Calculated properties

Task: estimate the HSE06 result for IrO4PSn3 [#146].
Answer: theoretical energy gap 1.85 eV

Q: What does HSE06 give for AgCs2F6Ga [#12]?
A: The theoretical energy gap is 4.99 eV.